DFT (r2SCAN) run on Fe4Co2PtNi3 (Amm2), at 9 GPa finished: average volume per atom = 11.2 A^3/atom
PET-OMAD-S (machine-learned potential) run on MgZn7Te8 (I-42m) finished: average volume per atom = 28.6 A^3/atom